Task: estimate the r2SCAN meta-GGA result for He in an interstitial position (He(i)) in Hf2P7Ru12 (P-6).
Answer: He-induced change in net cell magnetic moment (one atom added) 0.00 Bohr magnetons

Q: What does r2SCAN meta-GGA give for interstitial He in Hf3As2 (Pnma)?
A: The He-induced change in net cell magnetic moment (one atom added) is 0.00 Bohr magnetons.

Task: estimate the r2SCAN meta-GGA result for He in an interstitial position (He(i)) in MoNiP2 (P6_3/mmc).
Answer: He-induced change in net cell magnetic moment (one atom added) 0.00 Bohr magnetons

Task: estimate the r2SCAN meta-GGA result for interstitial He in inverse spinel MgGa2O4 (Imma).
Answer: He-induced change in net cell magnetic moment (one atom added) 0.00 Bohr magnetons